Computed values

| Formula | Space group | Functional | ΔEf [eV per atom] | experiment |
|---|---|---|---|---|
| InTl3O6 | R3, rhombohedral | HSE06 | -0.82 | - |
| Ti2RbO4 | C2/m, monoclinic | r2SCAN | -2.99 | - |
| W2Ta2Sc3CsO16 | C2/c, monoclinic | HSE06 | -2.91 | - |
| NbMo3B5 | I41/amd | r2SCAN | -0.59 | - |
| ThCr2Si2-type Ir2LaSi2 | - | PBEsol | -1.07 | - |
| Hf2CuAl9 | P4/mmm | r2SCAN | -0.27 | - |
| SrAl2S4 | I422 | r2SCAN | -1.68 | - |
| InBrCl2 | Cccm, orthorhombic | r2SCAN+rVV10 | -1.30 | - |
| SnSb2Te4 | R-3m, rhombohedral | r2SCAN | -0.17 | formation enthalpy -143.6 kJ/mol (298 K, EMF measurements) |
| half-Heusler SnPtHf | - | r2SCAN | -1.08 | - |
| Mo2FeNiCa2Sr2O12 | P2_1/c, monoclinic | r2SCAN | -2.54 | - |
| PdK2 | Fm-3m, cubic | r2SCAN+rVV10 | 0.14 | - |
| AlCdSbTe | R3m, rhombohedral | HSE06+D3 | -0.31 | - |
| MoNbB4 | P6/mmm, hexagonal | r2SCAN | -0.51 | - |
| YB3O6 | P1, triclinic | r2SCAN | -2.93 | - |
| Rh3Ni2 | P2_1/m, monoclinic | r2SCAN | 0.04 | - |
| Zn24Ni15Ca | P-1, triclinic | r2SCAN | -0.20 | - |
| WRu2Os | Cmcm | r2SCAN | -0.05 | - |
| Zn2InO5B | Pbam, orthorhombic | r2SCAN | -1.96 | - |
| La4C9 | R3c, rhombohedral | r2SCAN | -0.29 | - |
| Tl2HfO3 | P21/m | r2SCAN | -2.17 | - |
| CsKAgNbS4 | Fdd2 | r2SCAN+rVV10 | -1.19 | - |
| ZrP2 | Pnma | r2SCAN | -1.08 | - |
| NbS | P4/nmm | r2SCAN+rVV10 | -0.95 | - |